harmonic transition-state theory on optB88-vdW//rev-vdW-DF2 predicts that the reaction HF* → F* + H* on Si-terminated TaSi2(10-12) precovered with 19.6 F per nm² (1.53 nm² cell) (remark: the same calculation in rev-vdW-DF2 missed its lab check on clean surfaces' barriers; the surface itself rearranges; the layer rearranges into a lower form than its reference; the layer has a lower arrangement that the search missed; counts from the reactant's rearranged layer; the top may be too high, as its layer is in a higher form than the reactant's; may include a further rebuilding of the surface; a lower path, on which other bonds change too, may exist) has a log10 of the forward rate constant in s⁻¹ (200 °C) of -8.3, a log10 of the forward rate constant in s⁻¹ (300 °C) of -4.6 and a log10 of the forward rate constant in s⁻¹ (400 °C) of -2.0. HISS gives an O vacancy with 2 N in place of 2 O beside it near the interface of amorphous HfO2 on amorphous InGa3Zn2O8 (0.2 Å into the amorphous HfO2 from interface 1) (remark: one site in one model; shallow levels aren't counted; includes a wider rearrangement of the stack; the defect moves or rebonds away from this site; a nearby site is lower; a lower state of another sort isn't counted; a more oxidized form may be more stable) a stable charge with the Fermi level at the VBM of amorphous InGa3Zn2O8 of 6 e. r2SCAN+rVV10 gives the reaction SiH2Cl2(g) + NH2* → NH(SiH2Cl)* + HCl(g) (exchange with a surface group; the two bonds swap partners) at a surface In atom on otherwise H-covered InN(0001) (H on three top atoms in four, a neighbouring In bears H, 1.30 nm² cell) (remark: the surface rearranged as it relaxed) a length of the new Si-N bond in the product of 1.67 Å. r2SCAN on PBEsol geometries predicts that Ru50Ta50 in the amorphous state (generated by melt quenching) (remark: a learned potential made the glass) has a rough share of the projected density of states at the Fermi level (on Ru) of 53 % and a rough share of the projected density of states at the Fermi level (on Ta) of 47 %. RPBE on r2SCAN geometries predicts that Ir migration by the vacancy mechanism in CuAl2 (space group I4/mcm) (starting from Ir on Al's site and a vacancy of Al, whose lowest pair has Ir moved to Cu's site) (remark: not checked against measurements; a lower, disordered structure isn't counted; the host rearranges differently round the pair and the lone vacancy) has a solute-vacancy binding energy (positive if they attract) of 0.49 eV. optB88-vdW//rev-vdW-DF2 gives the reaction Ni(Me-amd)* + H* → Ni* + HMe-amd* on Al-terminated NiAl(100) (HMe-amd: N,N'-dimethylacetamidine, Me-amd: N,N'-dimethylacetamidinate) (remark: this method puts whole depositions too far uphill) a reaction energy (each species adsorbed separately) of 0.11 eV. r2SCAN+rVV10 gives (Sr,W)-codoped HfO2 in the non-polar Pbcn phase, with Sr on 6.25% and W on 6.25% of cation sites (zero stress, one Hf28Sr2W2O64 special quasirandom structure (SQS)) a volume per cation site of 36.17 Å³. PBEsol on r2SCAN+rVV10 geometries gives an isolated slab with 6 metal-atom layers built from bulk P21/c HfO2 in the (111) orientation (clean surfaces, 1 substitutional Ti for Hf in a 49 Å² lateral cell, dopants at the film centre) (remark: not checked against measurements) a solution energy (taking up rutile TiO2 and giving off monoclinic HfO2) of 0.247 eV per Ti and a magnitude of the change on doping in the vacuum-level step of 0.19 eV. r2SCAN gives a Ga atom (neighbours O at 1.89, 1.91, 1.91, 1.96 and 2.05 Å; nearest metal Ga at 2.86 Å; 2.16 Å from the defect) at an O vacancy (charge +2; the missing O was bonded to 4 Ga; nearest metals Ga at 2.1 Å, Ga at 2.2 Å, Ga at 2.3 Å, Ga at 2.5 Å and Ga at 3.4 Å) in amorphous Ga2O3 (remark: not checked against measurements; a learned potential made the glass; without the cell's charged background, about 0.2 eV higher per unit of positive charge; with the core hole its sign may differ) an initial-state Ga 1s binding-energy shift (relative to its element's mean in the defect-free film) of 0.62 eV and an initial-state Ga 1s binding-energy shift (relative to the same atom without the defect) of 0.81 eV. BEEF-vdW on rescaled rev-vdW-DF2 geometries gives B out-diffusion at the stepped Ru(10-15) surface (1.0 B/nm², most stable site at 2.15–4.3 Å depth → most stable site at depth ≤ 2.15 Å) (remark: not checked against measurements; not the effective barrier, as the route passes a lower minimum that would trap the atom) an energy of the saddle point relative to the starting site (without zero-point energy) of 1.53 eV. r2SCAN gives GeTe (germanium(II) telluride) (space group R3m) (polar rhombohedral phase, uniaxial tensile stress along [2-1-10], lateral stresses relaxed) a volume change (at 1% tensile strain) of 0.3 % and a volume change (at 2.5% tensile strain) of 0.9 %. HSE06 predicts that Si on C's site next to a vacancy of C in 4H-SiC (space group P63mc) (on the hexagonal site of C and the quasi-cubic site of C, net spin 1 μB at charge +1 and 0 μB at charge 0, in a metastable form at charge +1) (remark: from an extrapolated curve; such barriers missed their lab check, and real ones can be far lower) has a classical capture barrier from the configuration-coordinate curves (hole capture at charge 0) of 0.42 eV. G0W0@ωB97X-D3(BJ)//ωB97X-D3(BJ) gives gaseous NbF5(thf) (name: pentafluoro(tetrahydrofuran)niobium) (remark: not checked against measurements) a binding energy of occupied level 19 (counted from the highest, with levels of like energy grouped) of 20.9 eV, a binding energy of occupied level 20 (counted from the highest, with levels of like energy grouped) of 21.0 eV, a binding energy of occupied level 21 (counted from the highest, with levels of like energy grouped) of 25.0 eV, a binding energy of occupied level 22 (counted from the highest, with levels of like energy grouped) of 26.2 eV, a binding energy of occupied level 23 (counted from the highest, with levels of like energy grouped) of 33.3 eV and a binding energy of occupied level 24 (counted from the highest, with levels of like energy grouped) of 35.0 eV. PW6B95-D3(BJ)//ωB97X-D3(BJ) predicts that the gas-phase oxidative addition WCp2 + HF → WHCp2F (remark: the same calculation in ωB97M-V missed its lab check on transition metals' reaction enthalpies; strong spin-orbit coupling is left out) has a reaction enthalpy at 298 K of -192.7 kJ/mol. r2SCAN-D4/SMD//B3LYP-D4 with 12 explicit outer waters predicts that H⁺ release from [Bi(C2H7O7P2)(H2O)7]²⁺ yielding [Bi(C2H6O7P2)(H2O)6]⁺ + H2O in water (ligand, in any protonation state: 1-hydroxyethane-1,1-diphosphonate) (remark: the same calculation in ωB97M-V/SMD missed its lab check; the method's mean absolute error on like measurements is 2.6 log units) has a pKa at 25 °C of -4.0. HSE06 gives a near-interface oxygen interstitial in SiO2/4H-SiC(1-100) (depth 1.8 Å on the 4H-SiC side of interface 2, 1-C/1-Si bonded at q = +2, 3-fold Si bonded at q = -2) (remark: one site in one model; one charge is only metastable; includes a wider rearrangement of the stack; the defect moves or rebonds away from this site; this method missed its lab check; includes rebonding) a mass-weighted displacement ΔQ between the charge states (+2/0) of 9.2 amu^½ Å.